Calculated properties

| Crystal | Symmetry | Method | rms displacement u_rms of Ba along [100] at T = 298 K [angstrom] | √⟨u_b²⟩ of Ba at 298 K [angstrom] | rms vibrational amplitude of barium in the c direction at 298 K [angstrom] | rms displacement u_rms of Bi along [100] at T = 298 K [angstrom] | √⟨u_b²⟩ of Bi at 298 K [angstrom] | rms vibrational amplitude of bismuth in the c direction at 298 K [angstrom] |
|---|---|---|---|---|---|---|---|---|
| barium bismuth ruthenium oxide (Ba₃Bi₂RuO₉) | P1̄, no. 2 | r2SCAN | 0.099 | 0.100 | 0.099 | 0.074 | 0.075 | 0.075 |